formula & space group & case & functional & result \\
\hline
tetragonal Al3 Ru2 & I4/mmm, No. 139 & nitrogen hopping between interstitial positions, (001) in-plane diffusion, highest-lying saddle configuration, nitrogen neighboured by 3 Al and 1 Ru & r²SCAN & minimum N-Al distance 1.79 Å; minimum N-Ru distance 1.97 Å; N offset from the nearest ideal Al position 1.51 Å; N jump distance 1.53 Å \\
cubic scandium trialuminide (Al$_3$Sc) & Pm$\bar{3}$m, No. 221 & nitrogen hopping between interstitial positions, at the top of the highest barrier on the 3D diffusion pathway, 2 Al and 2 Sc neighboring N & r²SCAN & minimum N-Al distance 1.79 Å; minimum N-Sc distance 2.13 Å; N offset from the nearest ideal Al position 1.50 Å; N jump distance 1.89 Å \\
cubic ruthenium aluminide (RuAl) & Pm$\bar{3}$m, No. 221 & N trapped at a vacancy of Ru, N coordinated by 2 Al and 3 Ru & r²SCAN & minimum N-Al distance 1.81 Å; minimum N-Ru distance 2.05 Å; distance from N to the nearest occupied ideal Al lattice site 1.49 Å; distance from N to the nearest Ru vacancy 2.1 Å \\